{"formula": "orthorhombic SrCu2O3", "sg": "Pmmn, orthorhombic", "case": "Ba dopant on a Sr site (BaSr), 1 of 8 replaced", "xc": "r²SCAN", "density of states within about 0.4 eV of the Fermi level [states/eV per atom]": 0.296}